DFT results

The Ga-Te pair (Ga(Si)–Te(Si)) in Si-I (charge 0, spin 1/2, about C3v symmetry, nucleus: Te with 3 Si at 2.61 to 2.62 Å and 1 Ga at 2.72 Å, part of the defect, 2.61 Å from the atom with the most spin) was studied in HSE06 (remark: the cell is far too small for this state; sensitive to the k-mesh; the isotropic part lacks core polarization; in a test radical the isotropic part was over 25% off the all-electron value), where its principal ¹²⁵Te hyperfine value (smallest in size) equals -2281 MHz, its principal ¹²⁵Te hyperfine value (middle in size) equals -2281 MHz and its principal ¹²⁵Te hyperfine value (largest in size) equals -2368 MHz.